Simulation summary

r2SCAN+rVV10 gives rhombohedral Ti8K3Sb6Te4 [R-3m] a ρ of 5.20 g/cc, a decomposition energy (negative if stable) of 88 meV per atom, an E_coh per atom of 3.99 eV atom⁻¹ and a Fermi-level density of states of 0.45 per eV per atom.

r²SCAN predicts that cubic RuTa3 [Pm-3n] has a ρ of 15.80 g/cc, a decomposition energy (negative if stable) of 15 meV per atom, an E_coh per atom of 7.84 eV atom⁻¹ and a Fermi-level density of states of 0.64 per eV per atom.

r2SCAN+rVV10 gives tetragonal ZrCu4Te4 [I-42m] a ρ of 6.47 g/cc, a decomposition energy (negative if stable) of 58 meV per atom and an E_coh per atom of 3.97 eV atom⁻¹.

r2SCAN+rVV10 gives orthorhombic ZnCs4Se3 [Pnma] a ρ of 4.22 g/cc, a decomposition energy (negative if stable) of 20 meV per atom and an E_coh per atom of 2.87 eV atom⁻¹.

r²SCAN predicts that orthorhombic AlSi2C2N [Pmn21] has a ρ of 3.23 g/cc, a decomposition energy (negative if stable) of 27 meV per atom and an E_coh per atom of 6.21 eV atom⁻¹.

r2SCAN+rVV10 gives PbPa2O6 [P-31m] a ρ of 8.42 g/cc, a decomposition energy (negative if stable) of 167 meV per atom and an E_coh per atom of 6.96 eV atom⁻¹.

r2SCAN+rVV10 gives monoclinic In5Te4Se4 [P2/m] a ρ of 5.75 g/cc, a decomposition energy (negative if stable) of 76 meV per atom, an E_coh per atom of 3.08 eV atom⁻¹ and a Fermi-level density of states of 0.29 per eV per atom.

r2SCAN+rVV10 predicts that CuInSe2 [P2/m] has a ρ of 5.79 g/cc, a decomposition energy (negative if stable) of 77 meV per atom and an E_coh per atom of 3.51 eV atom⁻¹. Experiment gives CuInSe2 (I-42d) a density of 5.75 g/cm³ and a cohesive energy of 3.239 eV per atom (mass spectrometry).

r2SCAN+rVV10 gives K4NaInS4 [I222] a ρ of 2.44 g/cc, a decomposition energy (negative if stable) of -4 meV per atom and an E_coh per atom of 3.27 eV atom⁻¹.

r²SCAN gives triclinic TaLaSrO4F2 [P-1] a ρ of 6.42 g/cc, a decomposition energy (negative if stable) of 40 meV per atom and an E_coh per atom of 6.70 eV atom⁻¹.

r2SCAN+rVV10 predicts that cubic CoAsS [P213] has a ρ of 6.47 g/cc, a decomposition energy (negative if stable) of 7 meV per atom and an E_coh per atom of 4.22 eV atom⁻¹. When it is measured, the density is 6330 kg/m³ (cobaltite).

r²SCAN gives LiNbCu2 [I-4] a ρ of 6.51 g/cc, a decomposition energy (negative if stable) of 156 meV per atom, an E_coh per atom of 3.82 eV atom⁻¹ and a Fermi-level density of states of 0.52 per eV per atom.

r²SCAN predicts that tetragonal ordered ReGa0.5Al0.5Si [P4mm] has a ρ of 10.75 g/cc, a decomposition energy (negative if stable) of -6 meV per atom and an E_coh per atom of 5.57 eV atom⁻¹.

r2SCAN+rVV10 gives rhombohedral MgRb3CsI6 [R-3c] a ρ of 4.00 g/cc, a decomposition energy (negative if stable) of 18 meV per atom and an E_coh per atom of 2.84 eV atom⁻¹.

r2SCAN+rVV10 gives KNbSe2 [P63/mmc] a ρ of 5.34 g/cc, a decomposition energy (negative if stable) of 10 meV per atom and an E_coh per atom of 4.47 eV atom⁻¹.

r²SCAN predicts that monoclinic V2Bi4O11 [P21/c] has a ρ of 7.53 g/cc and an E_coh per atom of 4.81 eV atom⁻¹.